Simulation summary

compound  symmetry  case  method  density of electronic states g(E) within roughly 0.2 eV on either side of the Fermi level [states/eV per atom]
monoclinic RuZr₅(100) slab  C2/m  film thickness 15.4 Å  r2SCAN+SOC  1.160
GeMoRu  -  thin (112̄0)-oriented layer, around 8 Å in thickness, indices relative to the ordered structure's axes  PBEsol  0.893